DFT results

Compound	Space group	Case	Functional	Remark	Result	lab value
Co3Sn3Si	Cm, No. 8	(001)-plane biaxial strain: -1%	r2SCAN	-	electronic density of states near the Fermi level (within about 0.2 eV) 0.518 states/eV per atom; energy difference ΔE with respect to the unstrained lattice 1.769 meV/atom; average in-plane stress (tensile positive) -1.755 GPa	-
AlInMnNi	P4/mmm, No. 123	+3% (001) biaxial strain, out-of-plane dimension fixed	LDA	-	electronic density of states near the Fermi level (within about 0.2 eV) 0.584 states/eV per atom; spin polarization near the Fermi level -3.52 %; largest single-site spin moment (m_max) 2.549 μ_B; energy difference ΔE with respect to the unstrained lattice 22.50 meV/atom; average in-plane stress (tensile positive) 7.964 GPa	-
Hf3NbN2	Amm2, No. 38	-	TPSS	-	electronic density of states near the Fermi level (within about 0.2 eV) 0.378 states/eV per atom	-
TaWTe4	P-6m2	-3% biaxial strain in the (0001) plane, other dimensions held	LDA	-	electronic density of states near the Fermi level (within about 0.2 eV) 0.684 states/eV per atom; energy difference ΔE with respect to the unstrained lattice 28.34 meV/atom; average in-plane stress (tensile positive) -6.273 GPa	-
MoCo2Ni	Pmm2, No. 25	-	PBEsol	-	electronic density of states near the Fermi level (within about 0.2 eV) 1.214 states/eV per atom; mean carrier speed at the Fermi energy 2.391 10⁵ m/s; spin polarization near the Fermi level -22.58 %; largest single-site spin moment (m_max) 1.296 μ_B	-
TaSi4C5	P3m1, No. 156	-	GFN1-xTB (tight binding)	-	electronic density of states near the Fermi level (within about 0.2 eV) 0.292 states/eV per atom	-
CuZr	Cm	-	RPBE	-	electronic density of states near the Fermi level (within about 0.2 eV) 0.984 states/eV per atom	-
AgCuSe (silver copper selenide)	P4/nmm, No. 129	ε_[110] = +0.5%, uniaxial	vdW-DF-C09	doubtful	electronic density of states near the Fermi level (within about 0.2 eV) 0.084 states/eV per atom	-
hcp elemental ruthenium	-	-	r2SCAN	-	electronic density of states near the Fermi level (within about 0.2 eV) 0.757 states/eV per atom; mean carrier speed at the Fermi energy 7.137 10⁵ m/s; melting point 2488 K	melting point = 2310 °C (cph)
ZrTi2TaVN5	Imm2, No. 44	ε_[001] = -3%, uniaxial	r2SCAN	-	electronic density of states near the Fermi level (within about 0.2 eV) 0.423 states/eV per atom; spin polarization near the Fermi level 11.00 %; largest single-site spin moment (m_max) 1.823 μ_B	-
PdIrGe	P63/mmc	at 4 GPa	SCAN	-	electronic density of states near the Fermi level (within about 0.2 eV) 0.507 states/eV per atom	-
Fe2GaAs	P21, No. 4	(001)-plane biaxial strain: +2%	LDA	-	electronic density of states near the Fermi level (within about 0.2 eV) 1.167 states/eV per atom; energy difference ΔE with respect to the unstrained lattice 8.526 meV/atom; average in-plane stress (tensile positive) 5.580 GPa	-
ZrPtS2Se2	P-3m1, No. 164	-	LDA	-	electronic density of states near the Fermi level (within about 0.2 eV) 0.141 states/eV per atom	-
NbTaCSi	P4/mmm, No. 123	-	PBE	-	electronic density of states near the Fermi level (within about 0.2 eV) 0.515 states/eV per atom; mean carrier speed at the Fermi energy 5.984 10⁵ m/s	-
body-centered cubic columbium	-	-	rSCAN	-	electronic density of states near the Fermi level (within about 0.2 eV) 1.477 states/eV per atom; mean carrier speed at the Fermi energy 5.734 10⁵ m/s	-
TiNb2TaC4	P2/m	+3.6% uniaxial strain along [010]	LDA	-	electronic density of states near the Fermi level (within about 0.2 eV) 0.360 states/eV per atom	-
ordered Zn3Sn0.5Ge0.5	Pmm2, No. 25	in the Cu6SnGe lattice	r2SCAN	-	electronic density of states near the Fermi level (within about 0.2 eV) 0.280 states/eV per atom	-
InGa3N3Sb	Pmm2, No. 25	ε_[100] = -0.8%, uniaxial	PBE+D3(BJ)	-	electronic density of states near the Fermi level (within about 0.2 eV) 0.137 states/eV per atom	-
NbSe2 (niobium(IV) selenide)	-	nanosheet	PBE	-	electronic density of states near the Fermi level (within about 0.2 eV) 0.909 states/eV per atom	-
SiC (carborundum)	I-4m2, No. 119	(001)-plane biaxial strain: -2%	PBEsol	-	electronic density of states near the Fermi level (within about 0.2 eV) 0.175 states/eV per atom; average in-plane stress (tensile positive) -5.901 GPa	-
TiNbAl6	Cmmm, No. 65	ε_[100] = -1.5%, uniaxial	PBEsol	-	electronic density of states near the Fermi level (within about 0.2 eV) 0.304 states/eV per atom; energy difference ΔE with respect to the unstrained lattice 3.454 meV/atom; uniaxial stress (+ tensile, − compressive) -4.753 GPa	-
B2 RuTi	Pm-3m	-	optB88-vdW	-	electronic density of states near the Fermi level (within about 0.2 eV) 0.273 states/eV per atom; mean carrier speed at the Fermi energy 7.025 10⁵ m/s; arithmetic mean of the Voigt and Reuss shear moduli 105.2 GPa; aggregate Young's modulus Y (VRH) 271.9 GPa; elastic stiffness c11 415.9 GPa; elastic stiffness c12 120.6 GPa	-
SrNbO2Se	P4/mmm, No. 123	external pressure of 5 GPa	LDA	-	electronic density of states near the Fermi level (within about 0.2 eV) 0.283 states/eV per atom	-
ZrTe2 (zirconium(IV) telluride)	P-3m1, No. 164	(0001)-plane biaxial strain: +0.75%	PBE+D3(BJ)	-	electronic density of states near the Fermi level (within about 0.2 eV) 0.327 states/eV per atom; mean carrier speed at the Fermi energy 5.147 10⁵ m/s; energy difference ΔE with respect to the unstrained lattice 0.831 meV/atom; average in-plane stress (tensile positive) 0.627 GPa	-
RuMnO4	Cmmm, No. 65	-	PBEsol	doubtful	electronic density of states near the Fermi level (within about 0.2 eV) 0.514 states/eV per atom; spin polarization near the Fermi level 17.47 %; largest single-site spin moment (m_max) 2.432 μ_B	-
Rb2AgMnF6	Fm-3m	+1.6% uniaxial strain along [111]	vdW-DF-cx	-	electronic density of states near the Fermi level (within about 0.2 eV) 0.221 states/eV per atom; spin polarization near the Fermi level 100 %; largest single-site spin moment (m_max) 3.662 μ_B	-
Rb2Zn3GeAs4	C222	-2% biaxial strain in the (001) plane	PBEsol	doubtful	electronic density of states near the Fermi level (within about 0.2 eV) 0.116 states/eV per atom	-
Sn2SiGe3	P3m1	-	LDA	-	electronic density of states near the Fermi level (within about 0.2 eV) 0.032 states/eV per atom	-
Ni8CO	P4/mmm, No. 123	(100)-layered antiferromagnetic order	PBEsol	-	electronic density of states near the Fermi level (within about 0.2 eV) 1.341 states/eV per atom; spin polarization near the Fermi level -41.39 %; largest single-site spin moment (m_max) 0.643 μ_B; energy with respect to the ferromagnetically initialized state 0.00 meV per Ni atom	-
vanadium aluminium carbide MAX phase	-	(0001)-plane biaxial strain: +2%	PBE	-	electronic density of states near the Fermi level (within about 0.2 eV) 0.595 states/eV per atom; energy difference ΔE with respect to the unstrained lattice 9.452 meV/atom; average in-plane stress (tensile positive) 6.278 GPa	-
cubic lanthanum titanium trioxide	-	(001)-plane biaxial strain: +1.2%	optB88-vdW	-	electronic density of states near the Fermi level (within about 0.2 eV) 0.442 states/eV per atom; energy difference ΔE with respect to the unstrained lattice 3.202 meV/atom; average in-plane stress (tensile positive) 3.848 GPa	-
TlGaSb2	P4/mmm, No. 123	-	PBEsol	doubtful: the k-mesh, or the interpolation on it, may be too coarse	electronic density of states near the Fermi level (within about 0.2 eV) 0.417 states/eV per atom; mean carrier speed at the Fermi energy 7.261 10⁵ m/s	-